Simulation summary

r²SCAN+D3(BJ) gives a neutral Se vacancy in TiMoS2Se2 in P-6m2 (24-atom cell) a mean outward shift of the defect site's first shell of neighbours of -0.040 Å and a largest shift of a host atom of 0.044 Å. LDA predicts that a neutral S-on-Ti antisite in 1T-TiS2 in P-3m1 (27-atom cell) (remark: doubtful: the average over energy may be far from the value at the Fermi level itself, and can even change the other way) has a density of states within about 0.4 eV of the Fermi level of 0.192 states/eV per atom. SevenNet-l3i5 (machine-learned potential) gives TaWN2 in P3m1 a volume of 12.5 Å³/atom. GGA-PBE gives a germanium-for-indium substitution in tetragonal InBSb2 in P-4m2 (site fraction 1/8) (remark: doubtful) a density of states within about 0.4 eV of the Fermi level of 0.185 states/eV per atom. WC predicts that a (10-10)-oriented 4H-SiC surface (slab thickness 5.4 Å, H-passivated) (remark: doubtful: it includes the strain energy of another functional's geometry) has a surface energy relative to the bulk and H2 molecules of -0.044 J/m². GGA-PBE predicts that the (10-10) surface of wurtzite InAs in P63mc (3.8 Å film) has a mean distance to the nearest neighbour of 2.641 Å, a distance between the film's outermost nuclei of 2.048 Å and a shortest distance between two atoms of 2.641 Å. LDA predicts that a (110)-oriented slab of ZnS (~10 Å thick, outermost S replaced by Se) has an ionization energy of 5.87 eV. optB88-vdW gives a neutral Ge vacancy (site 2 of 2) in Si3CGe2 in P3m1 (24-atom cell) a density of states within about 0.4 eV of the Fermi level of 0.251 states/eV per atom. vdW-DF gives monoclinic Cd6Te4SSe in Cm an energy of formation of -0.54 eV/atom. PBE+D3 gives monoclinic ordered Sn0.5Ge0.5SSe in Pm a calculated band gap of 0.28 eV. GGA-PBEsol predicts that neutral oxygen in an interstitial position in tetragonal V2H in I41/amd (24-atom supercell, V-rich conditions) has a defect formation energy of -2.88 eV. GGA-PBEsol gives Mg6SnAs in Amm2 a lattice constant a of 5.095 Å, a lattice constant b of 5.978 Å and a lattice constant c of 11.56 Å. LDA predicts that an indium-for-silicon substitution (next to 2 Mo, 6 Si and 4 Ti) in orthorhombic TiMoSi2 in Pmm2 (site fraction 1/16) has a lattice constant a of 3.130 Å, a lattice constant b of 3.958 Å, a lattice constant c of 4.611 Å, a mean distance from the doped site to its 12 nearest neighbours of 2.826 Å and a change in volume per atom of 1.608 %. GGA-PBEsol predicts that rhombohedral NaCrSe2 in R-3m has a largest spin moment on one atom of 2.822 μB. In the lab, it shows an ordered moment of 2.36 μB (for Cr, powder neutron diffraction). GGA-PBEsol gives a neutral O interstitial in Fe in Fm-3m (27-atom cell) (remark: doubtful) a largest shift of a host atom of 0.144 Å. r²SCAN predicts that monoclinic ordered Na0.5Li1.5CO3 in C2/m (remark: doubtful) has a hole mass (harmonic mean over directions) of 2.752 m_e. PBE0@PBE gives hexagonal MoSeTe in P63mc a calculated smallest direct gap of 2.439 eV. GGA-PBE gives a (11-20)-oriented trigonal ordered Mg0.5Zn0.5O surface in P3m1 (film thickness 9.8 Å) (remark: doubtful: it includes the strain energy of another functional's geometry) a surface energy of 1.32 J/m2. GGA-PBEsol gives rhombohedral PdPtF6 in R-3 a density of states within about 0.2 eV of the Fermi level of 1.234 states/eV per atom. LDA predicts that monoclinic Sc3Al2InN6 in C2/m has an energy of formation of -1.60 eV/atom. r²SCAN+rVV10 gives a neutral Pd vacancy in C15 Laves phase BaPd2 in Fd-3m (24-atom cell) a density of states within about 0.4 eV of the Fermi level of 0.231 states/eV per atom. PET-OMAD-S (machine-learned potential) gives Ba4I7Cl in Pm a shear modulus (Hill average) of 7.51 GPa, a Young's modulus (Hill average) of 20.11 GPa, a highest zone-centre vibration of the computed cell of 131.8 cm⁻¹, an energy of mixing from BaCl2 and BaI2 in the Pnma structure of -0.893 meV/atom, a Poisson's ratio (Hill average) of 0.338 and a longitudinal speed of sound in a polycrystal of 2.425 km/s. r²SCAN+D3(BJ)-ATM gives rhombohedral K4CdAsP in R3m a mean electron mass of 0.27 m_e. rev-vdW-DF2 gives a manganese-for-nickel substitution in cubic RuNiAl2 in Fm-3m (site fraction 1/8) (remark: doubtful: it includes the strain energy of another functional's geometry) a substitution energy of 0.75 eV. GGA-PBE gives a (001)-oriented beta-FeB surface (film thickness 4.0 Å) (remark: doubtful: it includes the strain energy of another functional's geometry) a surface energy of 2.68 J/m2. HSEsol predicts that a (100)-oriented orthorhombic HfNF surface in Pmn21 (film thickness 6.6 Å) has a calculated band gap of 3.23 eV. LDA gives a sheet of NbSnPtSe6 (remark: doubtful) a work function of 4.89 eV. GGA-PBEsol predicts that a (11-20)-oriented hexagonal WP surface in P-6m2 (film thickness 6.4 Å) has a surface energy of 2.58 J/m2. r²SCAN predicts that triclinic Y6Sc6In3Si2N13 in P1 (two widely spaced dopants) (remark: doubtful: it includes the strain energy of another functional's geometry) has an interaction energy of the pair (negative for attraction) of -0.984 eV. rSCAN gives a 2D sheet of trigonal ordered SbCl1.5I1.5 in P31m (1 monolayer) a calculated smallest direct gap of 2.857 eV. GGA-PBE predicts that cubic Fe3HgC in Pm-3m has a lattice constant a of 3.927 Å, a density of 10.42 g/cm³, a mean distance to the nearest neighbour of 2.126 Å and a mean distance from Hg to its 12 nearest neighbours of 2.777 Å. r²SCAN predicts that a phosphorus-for-sulfur substitution in orthorhombic ordered Cd0.5Mg0.5S0.5Se0.5 in Pmm2 (site fraction 1/8) has a lattice constant a of 4.210 Å, a lattice constant b of 4.229 Å, a lattice constant c of 5.793 Å, a mean distance from the doped site to its 4 nearest neighbours of 2.555 Å and a change in volume per atom of 0.370 %.